According to RPBE//rev-vdW-DF2, the CN/CoAl(110) adsorption system (Al/Co-terminated, 14.3 Al/nm² preadsorbed) (0.91 nm² surface supercell) (remark: the same calculation in rev-vdW-DF2 missed its lab check on clean surfaces) has a formation energy relative to CH4(g), NH3(g) and H2(g) of 2.26 eV and a change in adsorption energy relative to the clean surface (positive = weaker binding) of 0.04 eV. According to r2SCAN ΔSCF, H_i-N_P in zinc-blende GaP (No. 216) (charge +1, atom: N with 1 H at 1.03 Å and 3 Ga at 2.06 Å, part of the defect) (remark: such values missed their lab check; one k-point can split like atoms by about 0.3 eV) has a N 1s binding energy minus that of nitrogen substituting for phosphorus in charge state 0 of 0.90 eV, an initial-state contribution to the N 1s core-level shift relative to substitutional N on the P site in charge state 0 of 0.37 eV and a core-hole screening contribution to the N 1s binding-energy shift with respect to substitutional N_P with charge 0 of 0.53 eV. At the DD-PBE0 on HSE06 geometries level, Hf_Zr-Cl_O in monoclinic ZrO2 (No. 14) (charge 0, spin 1/2, on the O site with 3 Zr at a mean 2.09 Å, about C1 symmetry, nucleus: Zr with 7 O at 2.06 to 2.30 Å, 3.3 Å from the atom with the most spin) (remark: hardly checked against measurements for such a metal; much of the isotropic part may be the PAW potential's error; the isotropic part is numerically unsure by about 3 MHz; the orbital term is left out, and may be large; the isotropic part lacks core polarization) shows a ⁹¹Zr isotropic hyperfine coupling constant of 4.41 MHz. According to r2SCAN with semicore states, an O atom (bonded to 1 In and 2 Ga at 1.91 to 2.10 Å) in non-crystalline In-Ga oxide of metal composition In:Ga = 2:1 (non-defective cell, melt-quench realization 4) (remark: such values missed their lab check; a learned potential made the glass) has an oxygen-17 quadrupolar coupling C_Q of 4.38 MHz. At the r2SCAN-D4//ωB97X-D3(BJ) level, the gas-phase silylation Ir(EtCp)(CO)2 + SiH4 → Ir(SiH3)(CO)2 + EtCpH (EtCpH: 1-ethylcyclopentadiene) (remark: not checked against measurements) shows an enthalpy of the singlet transition state for step 2 of 2 relative to the separated reactants at 298 K of 106.4 kJ/mol. According to rev-vdW-DF2, the band of the bend of NH bonded to C and two Cu (the 2nd highest in wavenumber of 4 such; one mode per cell) at the reacting site after the step aniline → NHPh* + H* (aniline dissociates at a bond to H) on uncovered (111) face of copper (0.9 nm² supercell) (remark: not checked against measurements; the product may have lower forms) has an infrared band strength per cell for out-of-plane polarisation of 5.8 km/mol. At the G0W0@ωB97X-D3(BJ)//ωB97X-D3(BJ) level, gaseous BMe2(Me-amd) (name: (N,N'-dimethylacetamidinato)dimethylborane) (remark: not checked against measurements) shows a binding energy of occupied level 24, counted from the highest, with levels of like energy grouped of 30.1 eV. According to ωB97M-V/SMD//B3LYP-D4, the reaction of water with Ge(OH)3-OSiH3 (SiGe oxide cluster model) that breaks the Ge–O bond in aqueous solution (model with 4 extra explicit waters, reacting associatively in pure water) (remark: this method missed its lab check) has a ΔGRC relative to isolated reactants (T = 25 °C) of 16.3 kJ/mol, a ΔG of the first intermediate (adduct) vs. separated reactants at 25 °C of 30.6 kJ/mol, a G(INT2, adduct) − G(separated reactants) at 25 °C of 52.9 kJ/mol, an Int3 adduct free energy vs. free reactants (25 °C) of 45.2 kJ/mol and a Gibbs free energy change from the separated reactants to the product complex at 25 °C of 25.6 kJ/mol. According to r2SCAN ΔSCF, an O atom (neighbours Zn at 1.98 Å (which has 5 O), In at 2.07 Å (5 O), In at 2.20 Å (6 O); 2.72 Å from the defect) at interstitial H (charge -1; as H on metal; nearest metals Zn at 1.7 Å, Zn at 1.7 Å, Zn at 2.1 Å, In at 3.4 Å and Zn at 3.5 Å) in non-crystalline In-Zn oxide of metal composition In:Zn = 1:1 (remark: not checked against measurements; a learned potential made the glass; usually not the lowest form at this charge; includes a lasting rearrangement of the glass; without the cell's charged background, about 0.2 eV higher per unit of positive charge) has an EB(O 1s) − ⟨EB(O 1s, defect-free film)⟩ of -1.00 eV. At the r2SCAN+rVV10 level, an isolated Ga atom adsorbed on the bare (101) facet of anatase TiO2 shows a d_min(adatom–O) at the lowest-energy adsorption site of 2.14 Å, an adatom z coordinate at its ground-state site, with the clean surface's topmost atom at z = 0 of 1.06 Å, an atoms-in-molecules (AIM) charge at the lowest-energy site of 0.79 e and an adatom local spin magnetic moment, magnitude, by Hirshfeld analysis at the energetically most favourable site of 0.00 μ_B. At the GGA-PBEsol level, the band of the rock of CH3 bonded to Si (mixed with the antisymmetric Si-C stretch of CH3 bonded to Si; the 3rd highest in wavenumber of 3 such; 2 modes per cell) at the reacting site before the step O-SiMe3* + TiCl4 → O-TiCl3* + SiMe3Cl (earlier: SiMe3(NMe2) binds at O-H and loses NMe2 as HNMe2) on hydroxylated α-Al2O3(0001) surface with 15.3 bridging OH groups per nm² (1.4 nm² supercell) (remark: such values missed their lab check in r2SCAN+rVV10) shows a harmonic band position averaged over modes with intensities as weights of 636 cm⁻¹. According to r2SCAN+rVV10, the removal of one surface atom as GeF4(g) on F-exchanged Ge(100)-(2×1):H (one H per dimer atom) with 6.3 H per nm² converted to F (surface unit cell of 1.28 nm²) (remark: not checked against measurements; an upper bound) has a lowest removal energy found among the sites, with any ligands supplied by the surface of 3.77 eV. At the RPBE//rev-vdW-DF2 level, CH3N(CH3)CHC(CH3)O adsorbed on Al/Cu-terminated η2-CuAl(001) (axes b < c < a) (remark: the same calculation in rev-vdW-DF2 missed its lab check) shows a formation energy w.r.t. CH4(g) + H2O(g) + NH3(g) + H2(g) of 5.38 eV. According to HSE, Si_Ga-Mn_Ga in wurtzite GaN (ground-state configuration in each charge state) (remark: the pair may not be bound; not checked against measurements) has a relaxation volume ΔV_rel of the +2 charge state, Fermi energy at the valence band edge of -4.5 Å3, a relaxation volume in charge state +2 with the Fermi level at the conduction band minimum of 7.7 Å3, a linear strain dependence of the formation energy under in-plane biaxial tension on (001), defect charge +2, Fermi level pinned at the valence band edge of -4 meV/%, a strain sensitivity of the defect formation energy under [100] uniaxial tensile stress, signed minimum over orientations (q = +2, Fermi level at VBM) of -42 meV/% and a maximum strain derivative of the defect formation energy over orientations, uniaxial tension along [100], charge state +2, Fermi level at the VBM of 31 meV/%. According to LC-ωPBE-D3(BJ)/SMD//B3LYP-D4, the aqueous cleavage of the Si-Br bond of Si(SiH3)3-Br (a cluster model of silicon after a halogen's etch) by OH⁻ (1 further explicit water, etchant at 1 mol/L, direct path with no adduct) (remark: this method missed its lab check; rough, as its top isn't a saddle; with so few waters the barrier may be far off) has a Gibbs energy of activation at 25 °C taken as the largest increase from the reactants or any preceding minimum of 33.0 kJ/mol and a common logarithm of the transition-state theory (TST) rate per bond per second in 1 molar etchant at 25 °C of 7.0. At the r2SCAN on r2SCAN+rVV10 geometries level, one NO molecule in amorphous SiO2 with one OH group to six Si (modelled as Si36O75H6) (at one cell's lowest site, centred 3 Å from the nearest atom of the undisturbed glass, closest contact N to O 3.00 Å) (remark: not checked against measurements; the glass is a bond-switching model; the search can miss sites where the gas takes an electron or reacts) shows a ΔE_sol (free gas → dissolved state, negative if exothermic) of -0.12 eV. At the DD-PBE0 on HSE06 geometries level, H_i-B_Ga in ZB GaAs (charge 0, spin 1/2, about C3v symmetry, nucleus: Ga with 4 As at 2.45 to 2.46 Å, 10.49 Å from the atom with the most spin, mean of 3 alike) (remark: the isotropic part lacks core polarization) shows a ⁶⁹Ga isotropic hyperfine coupling of 7.56 MHz and an axial hyperfine coupling constant b of ⁶⁹Ga (with A∥ = a + 2b) of 0.17 MHz. According to r2SCAN+rVV10//rev-vdW-DF2, the sublimation 1/3 Cu3(C4H2F3N2)3(s) → CuC4F3H2N2(g) (C4H2F3N2 has SMILES FC(F)(F)c1cc[n-]n1) (molecular solid, space group: P21/c, formula units per primitive cell: 8) (remark: the same calculation in rev-vdW-DF2 missed its lab check on differences between like compounds) has a ΔE_sub (static, no vibrations) of 351.7 kJ/mol and a Δ_subH at 298 K (approximated by static Δ_subE − 2RT) of 346.8 kJ/mol. According to PBEsol ΔSCF on r2SCAN+rVV10 geometries, a C atom (bonded to N and 3 C; one of 2 alike) of intact adsorbed W(NtBu)2(NMe2)2 on pristine MgO(100) (areal coverage of 0.57 per square nanometer) (remark: not checked against measurements) has a core-level C 1s binding-energy shift (relative to C bonded to N and 3 C in gaseous W(NtBu)2(NMe2)2) of -0.29 eV. According to harmonic transition-state theory on rev-vdW-DF2, SiH3CH3* → SiH2CH3* + H* on I-precovered, Si-terminated TaSi2(10-12) (6.5 I/nm²) (1.53 nm² surface supercell) (remark: this method missed its lab check on clean surfaces' barriers; the surface itself rearranges; an adsorbed state may be short-lived; the barrier may be far too high, as the path may not begin at the reactant's lowest pose; the layer rearranges into a higher form than its reference, and a lower one may exist; the search may have missed a lower arrangement of the layer; the barrier may be far too high, as the top wasn't joined to the reactant; getting through the layer probably has a higher barrier; no saddle, as the path falls straight to the products) has a 200 °C forward rate constant, log10(k/s⁻¹) of -1.8, a 300 °C forward rate constant, log10(k/s⁻¹) of 0.2 and a 400 °C forward rate constant, log10(k/s⁻¹) of 1.6. At the LAK on r2SCAN geometries level, an O atom (bonded to 1 In and 3 Zn; 3.91 Å from the defect) at interstitial H (charge -1; as H on metal; nearest metals Zn at 1.6 Å, Zn at 2.4 Å, Zn at 2.4 Å, Zn at 2.7 Å and Zn at 3.2 Å) in non-crystalline In-Zn oxide of metal composition In:Zn = 1:3 (remark: such values missed their lab check; a learned potential made the glass; usually not the lowest form at this charge; includes a lasting rearrangement of the glass) shows an oxygen-17 quadrupolar coupling C_Q of -2.52 MHz. At the GGA-PBEsol level, the band of the Si-N stretch of NH2 bonded to Si (mixed with the motion of the slab's own bonds; 3 modes per cell) at the reacting site after the step N-H* + Hf(MeCp)2Me(OMe) → N-Hf(MeCp)2(OMe)* + CH4 on β-Si3N4(0001) with 6.0 NH2 and 6.0 NH per nm² (1.5 nm² cell) (remark: such values missed their lab check in r2SCAN+rVV10; the product may have lower forms) shows a harmonic band position averaged over modes with intensities as weights of 841 cm⁻¹. According to ωB97M-V/SMD//B3LYP-D4 with 12 explicit outer waters, the aqueous equilibrium [WO4]²⁻ + C2H5NO2 ⇌ [WO3(C2H3NO2)(H2O)]²⁻ (ligand, in any protonation state: acetohydroxamate) (remark: not checked against measurements, and ωB97M-V/SMD's mean absolute error on binding constants is 2.5 log units) has a log10 equilibrium constant (25 °C) of 0.7 and a standard-state reaction Gibbs free energy (25 °C) of -3.8 kJ/mol. At the rev-vdW-DF2 level, a bilayer of GaSe-type Ga2SSe (Se-Ga-Ga-S from the bottom) on PtSe2 in AbC BccB stacking (site order bottom to top, uppercase = anion, coherently strained layers) (remark: not checked against measurements) shows a calculated Eg of 1.17 eV.